* Cr4B (P-4m2): DFT (r2SCAN) largest atomic moment 2.43 μB, magnetisation 0.00 T, size of the spin polarisation at Fermi level 0.00 %
* monoclinic iron sesquioxide (No. 12): r²SCAN+U largest atomic moment 3.91 μB, magnetisation 0.00 T, lead of parallel spins over the best other order -255 meV per magnetic atom [expt.: Fe2O3 (α, corundum, R-3c): ordered moment 5 μB (for Fe); Fe2O3 (γ): saturation magnetisation 0.478 T (298 K)]
* hexagonal ordered CrTe0.5Se0.5 (No. 187): DFT (r2SCAN) largest atomic moment 3.76 μB, magnetisation 1.08 T, size of the spin polarisation at Fermi level 100 %, lead of parallel spins over the best other order 58 meV per magnetic atom
* monoclinic Sc2Cr3S12 (No. 12): DFT (r2SCAN) largest atomic moment 2.81 μB, magnetisation 0.00 T, lead of parallel spins over the best other order -3 meV per magnetic atom